Calculated properties

According to SCAN, B_{C} (next to 5 Ti and 1 Zr) in ZrTiCN (P4mm) (substituted fraction x = 1/8) has a near-Fermi-level density of states (DOS, window half-width ≈ 0.4 eV) of 0.229 states/eV per atom. At the optB88-vdW level, Te_{Ir}^× in pyrite-type IrTe2 (24-site supercell) shows a near-Fermi-level density of states (DOS, window half-width ≈ 0.4 eV) of 0.607 states/eV per atom. At the PBEsol level, S_{Cl} in a sheet of YCl (25% S doping) shows a near-Fermi-level density of states (DOS, window half-width ≈ 0.4 eV) of 0.898 states/eV per atom. At the r2SCAN level, S_{P} (next to 6 Hf and 3 Ru) in RuHfP (P31m) (substituted fraction x = 1/9) shows a near-Fermi-level density of states (DOS, window half-width ≈ 0.4 eV) of 0.445 states/eV per atom. At the PBE level, the (11-20) surface of RhGe (P63mc) (3.7 Å film) shows a near-Fermi-level density of states (DOS, window half-width ≈ 0.4 eV) of 0.617 states/eV per atom. At the PBE level, InTl (R-3m) shows a near-Fermi-level density of states (DOS, window half-width ≈ 0.4 eV) of 0.571 states/eV per atom. At the PBE level, Li_{Cu} in Al4CuTi (Cmmm) (substituted fraction x = 1/4) shows a near-Fermi-level density of states (DOS, window half-width ≈ 0.4 eV) of 0.490 states/eV per atom. At the r2SCAN level, Hf_{Zr} in ZrS (Pmmn) (biaxial ε_∥ = +1% on (100), 25% Hf) shows a near-Fermi-level density of states (DOS, window half-width ≈ 0.4 eV) of 0.548 states/eV per atom. At the r²SCAN+rVV10 level, Ti2HfN3 (P2/m) shows a near-Fermi-level density of states (DOS, window half-width ≈ 0.4 eV) of 0.389 states/eV per atom. At the r2SCAN level, VMo3N4 (P-3m1) shows a near-Fermi-level density of states (DOS, window half-width ≈ 0.4 eV) of 0.417 states/eV per atom. At the PBE level, Sb substituting for Sn in Au5Sn (R32) (1 in 4) (remark: doubtful) shows a near-Fermi-level density of states (DOS, window half-width ≈ 0.4 eV) of 0.262 states/eV per atom. At the PBEsol level, Ti2Nb2Co3Ru (Fmmm) shows a near-Fermi-level density of states (DOS, window half-width ≈ 0.4 eV) of 0.971 states/eV per atom, a spin polarization around the Fermi energy of 16.95 %, a largest single-site spin moment (m_max) of 1.153 μB and an energy relative to the composition-weighted average of TiNbRu2 and TiNbCo2 in their P4/mmm forms of 5.059 meV per atom. According to PBE, La substituting for Ce in CeB6 (Pm-3m) (1 in 4) (remark: doubtful) has a near-Fermi-level density of states (DOS, window half-width ≈ 0.4 eV) of 0.573 states/eV per atom, a spin polarization around the Fermi energy of 51.77 %, a net spin magnetization integrated over the cell of 1.781 μB and a largest single-site spin moment (m_max) of 0.565 μB. At the PBE level, Zr2HO3 (Pn-3m) (remark: doubtful) shows a near-Fermi-level density of states (DOS, window half-width ≈ 0.4 eV) of 0.542 states/eV per atom. According to optB88-vdW, V_{Ti}^× in TiZr3N4 (Pm-3m) (32-site supercell) has a near-Fermi-level density of states (DOS, window half-width ≈ 0.4 eV) of 0.380 states/eV per atom. At the PBE level, VTiHf2Si8 (Cm) shows a near-Fermi-level density of states (DOS, window half-width ≈ 0.4 eV) of 0.395 states/eV per atom. At the PBEsol level, Si2CGe (R3m) shows a near-Fermi-level density of states (DOS, window half-width ≈ 0.4 eV) of 0.267 states/eV per atom. At the PBEsol level, Mo3Zr3Si2 (R32) (biaxial ε_∥ = -2% in (0001) ∥ {111}_cubic) shows a near-Fermi-level density of states (DOS, window half-width ≈ 0.4 eV) of 0.980 states/eV per atom. At the PBEsol level, HfTi2Nb3C3N3 (Cm) shows a near-Fermi-level density of states (DOS, window half-width ≈ 0.4 eV) of 0.322 states/eV per atom. According to PBEsol, TaHf2C3 (Immm) has a near-Fermi-level density of states (DOS, window half-width ≈ 0.4 eV) of 0.226 states/eV per atom. At the PBE level, H_{i}^× in IrTiO4 (Cmmm) (24-site supercell) shows a near-Fermi-level density of states (DOS, window half-width ≈ 0.4 eV) of 0.320 states/eV per atom. At the PBEsol level, Cd_{Al} in Al2Ni (P-3m1) (25% Cd doping) shows a near-Fermi-level density of states (DOS, window half-width ≈ 0.4 eV) of 0.482 states/eV per atom. According to PBEsol, NiMgH2 (P4/mmm) (biaxially strained by +1% in the ordered crystal's own (001) plane) has a near-Fermi-level density of states (DOS, window half-width ≈ 0.4 eV) of 0.176 states/eV per atom. At the PBEsol level, a 2D slab of MoSnS4 shows a near-Fermi-level density of states (DOS, window half-width ≈ 0.4 eV) of 0.369 states/eV per atom.